DFT results

DFT-PBEsol predicts that a 2D slab of Sn2GeSe6 (+3% biaxial strain in its plane) has a CBM depth below vacuum of 5.55 eV.